Computed values

Co(acac)2 adsorbed on Si-terminated CoSi2(111) precovered with 5.4 Cl per nm², 1.49 nm² cell, acac: acetylacetonate
functional: optB88-vdW//rev-vdW-DF2
remark: the same calculation in rev-vdW-DF2 missed its lab check on clean surfaces
adsorption energy (negative if bound): -2.87 eV

HCOOH adsorbed on Rh(111) precovered with 2.5 Me-amd per nm², 1.57 nm² cell, Me-amd: N,N'-dimethylacetamidinate
functional: RPBE//rev-vdW-DF2
remark: the same calculation in rev-vdW-DF2 missed its lab check on clean surfaces
adsorption energy (negative if bound): -0.19 eV